Calculated properties

## Pt3Ni2CuAl9 (space group P3m1)
r²SCAN+rVV10+SOC results
DOS within ~0.4 eV of E_F: 0.196 states/eV per atom